DFT results

LAK with a full core hole on r2SCAN geometries gives a random O atom in amorphous In2O3 (defect-free) (remark: such values missed their lab check; a learned potential made the glass) a centre of gravity of the oxygen K-edge absorption spectrum over 528–548 eV, with 1 eV broadening and calibration to the measured peak of ZnO, averaged across 56 sites of 538.22 eV, a center of gravity of the O K-edge absorption spectrum between 528 and 548 eV (broadened by 1 eV, calibrated against the measured peak of ZnO, lowest of 56 sites) of 537.61 eV, an O K-edge absorption centroid (528–548 eV, 1 eV broadening, calibrated to the measured ZnO peak, maximum over 56 sites) of 538.63 eV, a 1σ scatter in the centre of gravity of the oxygen K-edge absorption among 56 sites of 0.24 eV, an O K-edge XAS centroid (528–548 eV, 1 eV broadening, calibrated to the measured ZnO peak, averaged over the 19 O sites bonded to 3 In) of 538.22 eV and an O K-edge XAS centroid (528–548 eV, 1 eV broadening, calibrated to the measured ZnO peak, averaged over the 37 O sites bonded to 4 In) of 538.21 eV.

r2SCAN with a full core hole predicts that a random O atom in amorphous In-Ga-Zn oxide (In:Ga:Zn = 1:3:6) (defect-free) (remark: such values missed their lab check; a learned potential made the glass) has a centroid of the O K-edge X-ray absorption spectrum from 528 to 548 eV, broadened by 1 eV, aligned to the experimental peak of ZnO and averaged over the 8 O sites coordinated by 2 Ga and 1 Zn of 538.67 eV, a centroid of the O K-edge X-ray absorption spectrum from 528 to 548 eV, broadened by 1 eV, aligned to the experimental peak of ZnO and averaged over the 3 O sites coordinated by 2 Ga and 2 Zn of 538.52 eV, a centroid of the O K-edge X-ray absorption spectrum from 528 to 548 eV, broadened by 1 eV, aligned to the experimental peak of ZnO and averaged over the 9 O sites coordinated by 1 Ga and 2 Zn of 538.71 eV, a centroid of the O K-edge X-ray absorption spectrum from 528 to 548 eV, broadened by 1 eV, aligned to the experimental peak of ZnO and averaged over the 9 O sites coordinated by 1 Ga and 3 Zn of 538.70 eV, a centroid of the O K-edge X-ray absorption spectrum from 528 to 548 eV, broadened by 1 eV, aligned to the experimental peak of ZnO and averaged over the 3 O sites coordinated by 1 In and 2 Ga of 538.62 eV and an O K-edge XAS centroid (528–548 eV, 1 eV broadening, calibrated to the measured ZnO peak, averaged over the 6 O sites bonded to 1 In, 1 Ga and 1 Zn) of 538.44 eV.

r2SCAN with half a core hole predicts that a random O atom in amorphous In-Ga-Zn oxide (In:Ga:Zn = 5:1:3) (defect-free) (remark: such values missed their lab check; a learned potential made the glass) has a centroid of the O K-edge X-ray absorption spectrum from 528 to 548 eV, broadened by 1 eV, aligned to the experimental peak of ZnO and averaged over the 5 O sites coordinated by 2 In and 1 Zn of 538.46 eV, a centroid of the O K-edge X-ray absorption spectrum from 528 to 548 eV, broadened by 1 eV, aligned to the experimental peak of ZnO and averaged over the 10 O sites coordinated by 2 In and 2 Zn of 538.65 eV, a centroid of the O K-edge X-ray absorption spectrum from 528 to 548 eV, broadened by 1 eV, aligned to the experimental peak of ZnO and averaged over the 8 O sites coordinated by 3 In and 1 Zn of 538.47 eV, an O K-edge XAS centroid (528–548 eV, 1 eV broadening, calibrated to the measured ZnO peak, averaged over the 3 O sites bonded to 1 In, 1 Ga and 2 Zn) of 538.69 eV and a centroid of the O K-edge X-ray absorption spectrum from 528 to 548 eV, broadened by 1 eV, aligned to the experimental peak of ZnO and averaged over the 3 O sites coordinated by 1 In and 3 Zn of 538.70 eV.

r2SCAN with a full core hole gives a random O atom in amorphous oxide with a metal composition of In:Ga:Zn = 1:4:1 (pristine structure) (remark: such values missed their lab check; a learned potential made the glass) an O K-edge absorption centroid (528–548 eV, 1 eV broadening, calibrated to the measured ZnO peak, maximum over 64 sites) of 539.39 eV, a 1σ scatter in the centre of gravity of the oxygen K-edge absorption among 64 sites of 0.23 eV, a centroid of the O K-edge X-ray absorption spectrum from 528 to 548 eV, broadened by 1 eV, aligned to the experimental peak of ZnO and averaged over the 12 O sites coordinated by 2 Ga and 1 Zn of 538.72 eV, an O K-edge XAS centroid (528–548 eV, 1 eV broadening, calibrated to the measured ZnO peak, averaged over the 14 O sites bonded to 3 Ga) of 538.88 eV, a centroid of the O K-edge X-ray absorption spectrum from 528 to 548 eV, broadened by 1 eV, aligned to the experimental peak of ZnO and averaged over the 3 O sites coordinated by 3 Ga and 1 Zn of 538.74 eV and a centroid of the O K-edge X-ray absorption spectrum from 528 to 548 eV, broadened by 1 eV, aligned to the experimental peak of ZnO and averaged over the 15 O sites coordinated by 1 In and 2 Ga of 538.66 eV.

r2SCAN with a full core hole predicts that a hydroxyl's O at interstitial H (charge +1) in amorphous indium zinc oxide with an atomic In:Zn ratio of 1:3 (remark: such values missed their lab check; a learned potential made the glass; some sites include a lasting rearrangement of the glass) has a centroid of the O K-edge X-ray absorption spectrum from 528 to 548 eV, broadened by 1 eV, aligned to the experimental peak of ZnO and averaged over the 6 O sites coordinated by 2 In and 1 Zn of 539.39 eV, a centroid of the O K-edge X-ray absorption spectrum from 528 to 548 eV, broadened by 1 eV, aligned to the experimental peak of ZnO and averaged over the 4 O sites coordinated by 1 In and 1 Zn of 539.48 eV, a centroid of the O K-edge X-ray absorption spectrum from 528 to 548 eV, broadened by 1 eV, aligned to the experimental peak of ZnO and averaged over the 8 O sites coordinated by 1 In and 2 Zn of 539.30 eV, an O K-edge XAS centroid (528–548 eV, 1 eV broadening, calibrated to the measured ZnO peak, averaged over the 12 O sites bonded to 3 Zn) of 539.53 eV, a chemical shift of the O K-edge NEXAFS onset from the same atom's defect-free value, mean across 31 sites of 1.72 eV and a chemical shift of the O K absorption edge onset relative to the same atom with no defect (bottom of the range over 31 sites) of 1.10 eV.